Simulation summary

Crystal  Space group  Case  Method  Remark  Result
FeIr  R-3m  +3% biaxial strain in the (0001) plane, other dimensions held  DFT (PBE)  doubtful: the average over energy may be far from the value at the Fermi level itself, and can even change the other way  density of states within about 0.4 eV of the Fermi level 0.920 states/eV per atom
Re₂MoO₉  I4/mmm  I4/mmm chemical order, 67% hetero-pairs  DFT (PBE)  -  density of states within about 0.4 eV of the Fermi level 0.191 states/eV per atom; energy relative to the P4/mmm order -8.062 meV/atom